Li2CuAs (P63/mmc) by rSCAN => calculated band gap 0.0 eV
hexagonal Li3P (P63/mmc) by GW (G₀W₀@PBE) => calculated band gap 1.5 eV
Hf2TiSi3 (P-3m1, #164) by vdW-DF-cx => calculated band gap 0.0 eV
wurtzite BP (P6_3mc, #186), +2% biaxial strain in the (0001) plane, other dimensions held by HSE06 hybrid DFT => calculated band gap 2.0 eV [measured: unstrained BP (zinc blende, F-43m): band gap 2.0 eV]
3C-GaP, on the lattice of AlP by PBE+D3(BJ) => calculated band gap 1.6 eV [measured: unstrained GaP (zinc blende, F-43m): band gap 2.26 eV (indirect)]
InAlN2 (P3m1, #156) by PBE0 => calculated band gap 2.8 eV [measured: Al0.5In0.5N (alloy, wurtzite, P63mc): optical gap 2.56 eV (film, sputtered on sapphire, degenerate n-type 10^20-10^21 cm-3, Burstein-Moss shifted)]
ScAlN2 (P4/mmm, #123), +3.6% uniaxial strain along [110], other dimensions held by GW (G₀W₀@PBE) => calculated band gap 1.8 eV
D022 TaAl3, at 3 GPa by DFT (PBE) => calculated band gap 0.0 eV [measured: TaAl3 (I4/mmm) at ambient pressure: band gap 0 eV (metallic, no gap)]